- gaseous GeH2(OMe2), name: (dimethyl ether)dihydridogermanium: r2SCAN-D4//ωB97X-D3(BJ) (remark: not checked against measurements) vertical ionization energy 7.98 eV, adiabatic ionization energy 7.25 eV, adiabatic EA (anion relaxes to weakly associated fragments) 0.75 eV, vertical detachment energy (VDE) of the anion as a loosely bound fragment complex 1.50 eV